| formula | symmetry | method | remark | energy of mixing ΔE_mix (reference states: BaTiO3 and BaZrO3, both in space group R3m) [meV per atom] |
|---|---|---|---|---|
| Ba2ZrTiO6 | Fm-3m | rigid-ion Morse (force field) | doubtful: the cell and its end members may not have kept one structure | -9.633 |